TASK predicts that an O vacancy near the interface of Al2O3 on As-terminated In0.5Ga0.5As(001) (5.2 Å into the amorphous Al2O3 from interface 1, the upper As-terminated (001) face of In0.5Ga0.5As against Al2O3) (remark: one site in one model; a metastable level in HSE06; the same calculation in HSE06 missed its lab check) has a transition level above valence band of In0.5Ga0.5As (+1/0) of 0.68 eV.